Simulation summary

an isolated neutral Ar–Nb atom pair (lowest electronic state found, positive if the Nb end is positive) was studied in scalar-relativistic r2SCAN, where its dipole moment μ at an interatomic distance of 2 Å equals -1.36 D, its dipole moment μ at an interatomic distance of 2.2 Å equals -1.51 D, its dipole moment μ at an interatomic distance of 2.4 Å equals -1.55 D, its dipole moment μ at an interatomic distance of 2.6 Å equals -1.49 D and its dipole moment μ at an interatomic distance of 2.8 Å equals -1.33 D.
Within RPBE ΔSCF on r2SCAN+rVV10 geometries, a Ta atom (in Cl3Ta; bonded to 3 Cl, and to Si and 2 Ni of the surface) of reacted TaCl5 (split into Cl3Ta (on Ni and Si) and 2 × Cl (on Si)) on bare (010) surface of NiSi (space group Pnma, b < a and b < c) (coverage 0.89 per nm²) (remark: not checked against measurements; the thin slab distorts; the surface is metastable, as it has a lower form; other products may be lower; less sure for a transition metal in a compound) is found to have a Ta 4f7/2 BE shift from Ta with 5 bonded Cl neighbors in TaCl5 vapor (WF of the adsorbate-free surface added) of -4.63 eV.
the loss of F⁻ from SiF2(NCO) on gas-phase electron attachment to leave neutral SiF(NCO) was studied in B2GP-PLYP-D3(BJ)//ωB97X-D3(BJ) (remark: not checked against measurements), where its thermochemical threshold at 0 K equals 1.31 eV.
An O atom (bonded to 2 Ga and 1 Zn at 1.82 to 2.14 Å) in reduced-density amorphous InGaZnO4 (ρ = 5.24 g cm⁻³) (defect-free, quenched sample 3) was studied in LAK on r2SCAN geometries (remark: such values missed their lab check; a learned potential made the glass), where its electric quadrupole coupling constant C_Q of the O-17 nucleus equals -5.26 MHz.
the reaction Ru(cyclo[CCHCHCHCHCH])* → Ru* + cyclo[CCHCHCHCHCH]* on Ru/Si-terminated CsCl-type RuSi(110) was studied in rev-vdW-DF2, where its length of the breaking Ru-C bond in the transition state equals 2.42 Å, its magnitude of the TS imaginary frequency with the slab atoms held fixed equals 54 1/cm, its net Bader charge of the adsorbate at the transition state equals -1.36 e and its change in forward activation energy on including zero-point energy equals -0.05 eV.
cleavage of hydrogen from surface-bound SiHF3, with SiF3 and H both staying adsorbed, on tetragonal MoSi2(112) terminated by silicon was studied in rev-vdW-DF2 (remark: this method missed its lab check), where its E_a from the adsorbed reactant equals 0.67 eV and its E_TS relative to the gas-phase reactant equals 0.43 eV.
Within r2SCAN, Ti at the Σ7 (21-30)[0001] symmetric tilt grain boundary in hcp Ru (one solute atom per 0.61 nm²) (remark: not checked against measurements; the host has moments that may be an artifact) is found to have a solute segregation energy at the fracture surface, lowest-energy site of both surfaces, relative to a substitutional site in bulk Ru (negative means attraction to the surface) of -0.92 eV.
A Ga atom (neighbours O at 1.83, 1.86, 1.87 and 1.91 Å; nearest metal Zn at 2.84 Å; 3.62 Å from the defect) at an O vacancy (charge +1; the missing O was bonded to 1 Ga and 2 Zn; nearest metals Zn at 1.6 Å, Ga at 1.8 Å, Zn at 2.4 Å, Ga at 3.2 Å and Zn at 3.4 Å) in amorphous Ga-Zn-O with Ga:Zn = 1:2 was studied in HSE06 on r2SCAN geometries (remark: not checked against measurements; a learned potential made the glass; this method's Ga and In couplings were 30 to 70% too small in two measured radicals; the isotropic part lacks core polarization; this form is never the stable one in HSE06), where its ⁶⁹Ga isotropic hyperfine coupling constant equals -15.5 MHz, its smallest-magnitude principal value of the ⁶⁹Ga hyperfine tensor equals -14.7 MHz, its intermediate-magnitude principal value of the ⁶⁹Ga hyperfine tensor equals -15.6 MHz and its principal ⁶⁹Ga hyperfine coupling constant of largest magnitude equals -16.3 MHz.
An O atom (bonded to 3 In and 1 Zn; 3.33 Å from the defect) at an O vacancy (charge +2; the missing O was bonded to 2 In and 2 Zn; nearest metals Zn at 2.5 Å, Zn at 2.5 Å, In at 2.5 Å, In at 3.0 Å and Zn at 3.1 Å) in amorphous In-Ga-Zn oxide (In:Ga:Zn = 2:1:3) was studied in r2SCAN (remark: not checked against measurements; a learned potential made the glass; without the cell's charged background, about 0.2 eV higher per unit of positive charge; with the core hole its sign may differ), where its ΔE_B(O 1s, initial state) with respect to the pristine-film O average equals -0.05 eV and its initial-state O 1s core-level shift (CLS) from the same atom's binding energy in the pristine structure equals 0.08 eV.
the reaction ScHCl2* + H* → ScCl2* + H2* on Al/Sc-terminated Al3Sc(111) was studied in rev-vdW-DF2 (remark: this method missed its lab check; the saddle is only one stage's, and another may be higher; DFT didn't follow the whole path), where its reaction barrier referenced to the separately adsorbed reactants equals 0.87 eV.
Within HSE06, N on C's site next to interstitial O in 4H-SiC (P63mc) (4H polytype, charge 0, spin 1/2, on the quasi-cubic site of C, about Cs symmetry, nucleus: N with 4 Si at 1.81 to 1.95 Å, part of the defect, 1.95 Å from the atom with the most spin) (remark: this charge is never the stable one) is found to have a p-orbital spin population in the atom's PAW sphere of 0.021 electrons.
Zn in place of one Mo atom 3.0 Å below the Mo(100) surface was studied in r2SCAN+rVV10 on rescaled rev-vdW-DF2 geometries (remark: the same calculation in rev-vdW-DF2 missed its lab check on pure metals), where its E_sub (Zn replacing Mo, solid Zn and Mo as references) equals 0.46 eV and its ΔE_seg (this site minus the equivalent site at 4.6 Å depth) equals -0.42 eV.
the gas-phase ion-pair formation e⁻ + AsCl2(NCO) → AsCl(NCO)⁺ + Cl⁻ + e⁻ was studied in ωB97M-V//ωB97X-D3(BJ) (remark: not checked against measurements), where its thermochemical threshold at 0 K equals 7.91 eV.
Within transition-state theory on optB88-vdW//r2SCAN+rVV10, tetrakis(dimethylamido)titanium adsorbed on bare Cu(111) surface (0.88 nm² cell) (remark: not checked against measurements; crowded by its periodic images) is found to have a k_B T² d ln k_des/dT for molecular desorption at 250 °C of 1.10 eV, a decadic logarithm of the molecular desorption rate constant in s⁻¹ at 150 °C of 8.5, a decadic logarithm of the molecular desorption rate constant in s⁻¹ at 250 °C of 11.0 and a decadic logarithm of the molecular desorption rate constant in s⁻¹ at 350 °C of 12.7.
Within r2SCAN+rVV10 on r2SCAN geometries, one impact of a neutral 5 eV H atom on bare Si(100), with buckled dimers (p(2×2)) (incident along the normal, on a line that passes 1.79 Å from Si at the top and 0.84 Å from Si 1.4 Å below the top, slab at 0 K, at the moment of the greatest force on the projectile) (remark: not checked against measurements; one trajectory, not a mean) is found to have a potential energy referenced to the undisturbed surface and a distant projectile of 4.47 eV.
Within harmonic transition-state theory on rev-vdW-DF2, the reaction CH3CHOH* → CH2CHOH* + H* on Co(0001) (remark: this method missed its lab check on barriers) is found to have a log10 of the forward rate coefficient in s⁻¹ at 200 °C of 10.5, a log10 of the forward rate coefficient in s⁻¹ at 300 °C of 10.9, a log10 of the forward rate coefficient in s⁻¹ at 400 °C of 11.2 and a log10 of the reverse reaction rate per site in s⁻¹ at unit coverages and 300 °C of 6.8.
Within r2SCAN, an O atom (bonded to 1 In, 2 Ga and 1 Zn at 1.88 to 2.49 Å) in amorphous In-Ga-Zn-O (In:Ga:Zn = 4:1:1) (defect-free, quenched sample 2) (remark: such values missed their lab check; a learned potential made the glass) is found to have an electric quadrupole coupling constant C_Q of the O-17 nucleus of 4.73 MHz and a quadrupole asymmetry parameter η of 0.20.
Within HSE06 + transition-state theory with r2SCAN prefactors, H interstitial in amorphous In-Zn-O (In:Zn = 1:1) (mean over sites) (remark: a learned potential made the glass; not checked against measurements; only 6 of 28 sites gave a value; in r2SCAN it would probably ionise first at some sites; a larger cell would probably lower r2SCAN's barrier at most sites) is found to have a log10 hopping rate [s⁻¹], metal-bound H to OH, lowest-E_a hop, charge state -1, 100 °C of 2.2, a log10 hopping rate [s⁻¹], metal-bound H to OH, lowest-E_a hop, charge state -1, 250 °C of 5.3 and a log10 hopping rate [s⁻¹], metal-bound H to OH, lowest-E_a hop, charge state -1, 400 °C of 7.0.
Si on Hf's site in monoclinic HfO2 (P21/c) (charge -2, no free-carrier scattering, 1e20 defects/cm³, averaged over directions) was studied in HSE06 (partly with r2SCAN force constants) + T-matrix and Boltzmann transport (remark: the same calculation in r2SCAN missed its lab check on dopants that give free carriers; the defect's scattering is probably a little low; the host's anharmonic force constants fit less well than usual), where its lattice thermal conductivity at 300 K with defect scattering from force-constant changes only equals 10.3 W/(m·K).
Within PBE0-D4//rev-vdW-DF2, solid Cu(OAc) (chain structure, space group P21/m, 4 formula units per primitive cell) (remark: the same calculation in rev-vdW-DF2 missed its lab check on differences between like compounds; melting and decomposition are ignored; this method overstates metal-organics' vapor pressures, on average over tenfold; a free molecule has an imaginary mode) is found to have a log₁₀[p_vap(25 °C)/Pa] of -7.5, a log₁₀[p_vap(150 °C)/Pa] of -0.7, a log₁₀[p_vap(200 °C)/Pa] of 1.0, a log₁₀[p_vap(250 °C)/Pa] of 2.3 and a temperature giving 1 Torr saturation vapor pressure over the solid of 516 K.
OH on O/Ir(111) at an O precoverage of 5.8 atoms/nm² (1.03 nm² cell) was studied in RPBE//rev-vdW-DF2 (remark: the same calculation in rev-vdW-DF2 missed its lab check on clean surfaces), where its ΔE_f [H2O(g)/H2(g) reference] equals 0.61 eV and its change in adsorption energy relative to the clean surface (positive = weaker binding) equals -0.06 eV.
Within rev-vdW-DF2, the reaction Al(dmap)(CH3)2* → Al(dmap)(CH3)* + CH3* on Al-terminated θ-CuAl2(001) (dmap: 1-dimethylamino-2-propoxide) (remark: this method puts whole depositions too far uphill) is found to have a ΔE of reaction with adsorbates at infinite separation of -0.09 eV.
Within r2SCAN, an H atom (neighbours Ga at 1.59 Å (which has 4 O), In at 2.01 Å (5 O); nearest O at 2.37 and 2.54 Å) at an O vacancy holding one H (charge -1; as H on metal; the missing O was bonded to 3 In and 1 Ga; nearest metals Ga at 1.7 Å, In at 1.8 Å, In at 2.5 Å, Ga at 3.6 Å and Ga at 3.7 Å) in amorphous In-Ga-O with In:Ga = 1:1 (remark: such values missed their lab check, which had only other elements; a learned potential made the glass; metals trap two of the electrons, and in HSE06 such forms are almost never as stable as charge +1) is found to have a ²H quadrupole coupling C_Q (eQV_zz/h) of 0.075 MHz and a quadrupole asymmetry parameter η of 0.14.
Within HSE06 ΔSCF on r2SCAN+rVV10 geometries, a Cl atom (in C2H6ClSi; bonded to Si) of reacted SiMe2Cl2 (split into C2H6ClSi (on O) and Cl (with no bond to the surface)) on a-Al2O3 functionalized with OH at 7.2 groups/nm² (coverage 0.90 per nm²) (remark: not checked against measurements; one small patch, and a learned potential made the glass; the surface is metastable, as it has a lower form; other products may be lower) is found to have a core-level Cl 2p3/2 binding-energy shift (relative to Cl bonded to Si in gaseous SiMe2Cl2) of -0.87 eV.